Calculated properties

Formula  Case  Functional  Remark  Stable charge across the gap of 4H-SiC [e]
Si dangling bond (backed by three C) with added NH2 near the interface of nitrided SiO2 on the polar faces of 4H-SiC  0.7 Å deep on the 4H-SiC side of interface 1, nitrided SiO₂/Si-face 4H-SiC(0001)  HSE06 hybrid DFT  one site in one model; shallow levels aren't counted; a lower structure may be missing; its depth differs with its charge  0.00
Si dangling bond (backed by three C) with added NH2 near the interface of Al2O3 on 4H-SiC(0001)  0.9 Å inside 4H-SiC from interface 1, Al₂O₃/4H-SiC on the (0001) Si face  r2SCAN meta-GGA  one site in one model; shallow levels aren't counted; a lower structure may be missing; the passivant also bonds to other atoms; its depth differs with its charge  0.00